Calculated properties

Q: What does r2SCAN give for the Cr_i defect in ordered Hf0.5Zr0.5O2 (P-1, #2) (ordered alloy) (remark: a lower state may be missing)?
A: The μ_Cr in the PAW sphere at defect charge state q = +5 is 0.97 μ_B, the μ_Cr in the PAW sphere at defect charge state q = +4 is 1.76 μ_B, the μ_Cr in the PAW sphere at defect charge state q = +3 is 2.50 μ_B, the μ_Cr in the PAW sphere at defect charge state q = +2 is 3.13 μ_B, the μ_Cr in the PAW sphere at defect charge state q = +1 is 2.54 μ_B and the μ_Cr in the PAW sphere at defect charge state q = -3 is 0.94 μ_B.